Simulation summary

compound & symmetry & method & result \\
\hline
rhombohedral Zr3Cu2Zn7 & R-3m & DFT-r2SCAN & resistivity times mean free path along worst axis 18.7 ×10⁻¹⁶ Ω m²; spin polarisation of current -1 % \\
orthorhombic Ba4RhO2 & Cmcm & r²SCAN+rVV10 & resistivity times mean free path along worst axis 150 ×10⁻¹⁶ Ω m² \\
MnFeSi & P-62m & DFT-r2SCAN & resistivity times mean free path along worst axis 29.1 ×10⁻¹⁶ Ω m²; spin polarisation of current 69 % \\
Pd6GaAs & P4/mmm & DFT-r2SCAN & resistivity times mean free path along worst axis 39.1 ×10⁻¹⁶ Ω m² \\
orthorhombic Fe3NiIr2 & Cmmm & DFT-r2SCAN & resistivity times mean free path along worst axis 20.2 ×10⁻¹⁶ Ω m² \\
tetragonal Ni3Pt2Au & P4/mmm & DFT-r2SCAN & resistivity times mean free path along worst axis 9.84 ×10⁻¹⁶ Ω m²; spin polarisation of current 42 % \\
tetragonal PdAu3 & I4/mmm & DFT-r2SCAN & resistivity times mean free path along worst axis 11.1 ×10⁻¹⁶ Ω m² \\
orthorhombic Fe3PdP2 & Pmc21 & DFT-r2SCAN & resistivity times mean free path along worst axis 69.4 ×10⁻¹⁶ Ω m² \\
monoclinic Sr2Mg2Pd & C2/c & DFT-r2SCAN & resistivity times mean free path along worst axis 34.0 ×10⁻¹⁶ Ω m² \\
tetragonal Ag7Al & P4/mmm & DFT-r2SCAN & resistivity times mean free path along worst axis 10.5 ×10⁻¹⁶ Ω m² \\
orthorhombic Y5Bi & Cmmm & DFT-r2SCAN & resistivity times mean free path along worst axis 28.6 ×10⁻¹⁶ Ω m²; spin polarisation of current 14 % \\
CaIrAl & Pbcm & DFT-r2SCAN & resistivity times mean free path along worst axis 55.9 ×10⁻¹⁶ Ω m² \\